Computed values

According to r2SCAN shifted to the HSE06 gap+SOC, Ca4Bi2S (I4/mmm) has a refractive index at 589 nm (across c) of 3.67 and a refractive index at 589 nm (along c) of 3.50.
According to r2SCAN+rVV10 shifted to the HSE06 gap, NaBrO2·3H2O (P-1) has a refractive index at 589 nm (nearly perpendicular to the ac plane) of 1.50, a refractive index at 589 nm (at 46° from c) of 1.58 and a refractive index at 589 nm (at 43° from a) of 1.72.
At the r2SCAN+U shifted to the HSE06 gap level, MnLuF₅ (C2/c) shows a refractive index at 589 nm (at 3° from c) of 1.46, a refractive index at 589 nm (nearly perpendicular to the bc plane) of 1.48 and a refractive index at 589 nm (along b) of 1.48.
At the r2SCAN shifted to the HSE06 gap+SOC level, BiSrNaCl₆ (P-31c) shows a refractive index at 589 nm (across c) of 1.94 and a refractive index at 589 nm (along c) of 1.90.
According to r2SCAN+U shifted to the HSE06 gap, LuNiF6 (C2/m) has a refractive index at 589 nm (at 23° from c) of 1.62, a refractive index at 589 nm (along b) of 1.64 and a refractive index at 589 nm (at 11° from a) of 1.68.
According to r2SCAN+rVV10 shifted to the HSE06 gap, AgK₅O₂Cl₂ (Cmmm) has a refractive index at 589 nm (along a) of 1.76, a refractive index at 589 nm (along b) of 1.68 and a refractive index at 589 nm (along c) of 1.68.
According to r2SCAN+rVV10 shifted to the HSE06 gap, SnInYBr₆ (P312) has a refractive index at 589 nm (across c) of 2.23 and a refractive index at 589 nm (along c) of 2.17.
At the r2SCAN shifted to the HSE06 gap level, Cu₃LuBa₂O₆ (P4/mmm) shows a refractive index at 589 nm (across c) of 2.44 and a refractive index at 589 nm (along c) of 2.01.
According to r2SCAN+rVV10 shifted to the HSE06 gap, C16H12N2O6Zn (P-1) has a refractive index at 589 nm (at 29° from b) of 1.63, a refractive index at 589 nm (at 38° from a) of 1.88 and a refractive index at 589 nm (at 38° from c) of 2.06.
At the r2SCAN+rVV10 shifted to the HSE06 gap level, C15H17FN2O2 (P-1) shows a refractive index at 589 nm (at 27° from b) of 1.56, a refractive index at 589 nm (at 34° from a) of 1.90 and a refractive index at 589 nm (at 49° from c) of 1.93.
According to r2SCAN+U shifted to the HSE06 gap, Mg14ZnNiO16 (P4/mmm) has a refractive index at 589 nm (across c) of 1.73 and a refractive index at 589 nm (along c) of 1.74.
According to r2SCAN shifted to the HSE06 gap, Rb2CrAgH6 (P-3m1) has a refractive index at 589 nm (across c) of 1.79 and a refractive index at 589 nm (along c) of 2.12.
According to r2SCAN+rVV10 shifted to the HSE06 gap, SnTlRbS₃ (Cmcm) has a refractive index at 589 nm (along a) of 2.56, a refractive index at 589 nm (along b) of 2.62 and a refractive index at 589 nm (along c) of 2.58.
According to r2SCAN+rVV10 shifted to the HSE06 gap, Sr₄GeP₄ (P4₂/nmc) has a refractive index at 589 nm (across c) of 3.42 and a refractive index at 589 nm (along c) of 3.22.
At the r2SCAN+rVV10 shifted to the HSE06 gap level, C₂₄H₂₄CuN₆O₁₄S₂ (P-1) shows a refractive index at 589 nm (at 31° from a) of 1.66, a refractive index at 589 nm (at 35° from c) of 1.78 and a refractive index at 589 nm (at 29° from b) of 1.89.
According to r2SCAN+rVV10 shifted to the HSE06 gap, HfTl₂Br₄Cl₂ (C2/m) has a refractive index at 589 nm (at 51° from a) of 2.14, a refractive index at 589 nm (along b) of 2.15 and a refractive index at 589 nm (at 14° from c) of 2.18.
At the r2SCAN shifted to the HSE06 gap level, TaBi₂AgO₆ (P2₁/c) shows a refractive index at 589 nm (at 19° from a) of 2.37, a refractive index at 589 nm (along b) of 2.42 and a refractive index at 589 nm (at 48° from c) of 2.47.
According to r2SCAN+U shifted to the HSE06 gap, Mn₃ClF₅ (Cmmm) has a refractive index at 589 nm (along a) of 1.58, a refractive index at 589 nm (along b) of 1.65 and a refractive index at 589 nm (along c) of 1.62.
According to r2SCAN+rVV10 shifted to the HSE06 gap, BiAl₂P (I-42d) has a refractive index at 589 nm (across c) of 3.79 and a refractive index at 589 nm (along c) of 3.81.
At the r2SCAN shifted to the HSE06 gap level, SnBiO₂F (P2₁/m) shows a refractive index at 589 nm (at 6° from c) of 2.31, a refractive index at 589 nm (along b) of 2.38 and a refractive index at 589 nm (nearly perpendicular to the bc plane) of 2.44.
At the r2SCAN shifted to the HSE06 gap level, VMg₂BiO₆ (Pnma) shows a refractive index at 589 nm (along a) of 2.03, a refractive index at 589 nm (along b) of 2.09 and a refractive index at 589 nm (along c) of 2.08.
At the r2SCAN shifted to the HSE06 gap level, PaNaKF₆ (P-3) shows a refractive index at 589 nm (across c) of 1.49 and a refractive index at 589 nm (along c) of 1.51.
At the r2SCAN shifted to the HSE06 gap level, RhNaSi₂O₆ (C2/c) shows a refractive index at 589 nm (at 10° from c) of 1.88, a refractive index at 589 nm (along b) of 1.89 and a refractive index at 589 nm (nearly perpendicular to the bc plane) of 1.89.
At the r2SCAN+rVV10 shifted to the HSE06 gap level, ZnN₃H₈Br (P2₁/c) shows a refractive index at 589 nm (perpendicular to the bc plane) of 1.64, a refractive index at 589 nm (along c) of 1.67 and a refractive index at 589 nm (along b) of 1.68.
At the r2SCAN shifted to the HSE06 gap level, CuNaS₂ (Pnnm) shows a refractive index at 589 nm (along a) of 3.04, a refractive index at 589 nm (along b) of 2.89 and a refractive index at 589 nm (along c) of 9.66.
According to r2SCAN+rVV10 shifted to the HSE06 gap, HgRaO₂ (R-3m) has a refractive index at 589 nm (across c) of 1.83 and a refractive index at 589 nm (along c) of 2.13.
According to r2SCAN shifted to the HSE06 gap, Ru₂SrBaO₈ (R-3) has a refractive index at 589 nm (across c) of 2.17 and a refractive index at 589 nm (along c) of 2.14.
According to r2SCAN shifted to the HSE06 gap, Cs₂GeF₄ (P2₁/m) has a refractive index at 589 nm (at 13° from c) of 1.45, a refractive index at 589 nm (along b) of 1.47 and a refractive index at 589 nm (at 32° from a) of 1.47.
At the r2SCAN+rVV10 shifted to the HSE06 gap level, K2Ag2ZrSe4 (C222) shows a refractive index at 589 nm (along a) of 2.52, a refractive index at 589 nm (along b) of 2.54 and a refractive index at 589 nm (along c) of 2.50.
At the r2SCAN shifted to the HSE06 gap level, VCr₂Ag₂S₆ (C2/m) shows a refractive index at 589 nm (at 17° from a) of 2.97, a refractive index at 589 nm (at 14° from c) of 3.16 and a refractive index at 589 nm (along b) of 3.17.
According to r2SCAN shifted to the HSE06 gap, Y14Ge4O29F5 (P1) has a refractive index at 589 nm (nearly perpendicular to the ac plane) of 1.97, a refractive index at 589 nm (along a) of 2.02 and a refractive index at 589 nm (nearly perpendicular to the ab plane) of 2.11.
According to r2SCAN+rVV10 shifted to the HSE06 gap, C₁₀H₁₁N₃O₃ (Cc) has a refractive index at 589 nm (at 4° from a) of 1.68, a refractive index at 589 nm (nearly perpendicular to the ab plane) of 1.96 and a refractive index at 589 nm (along b) of 2.26.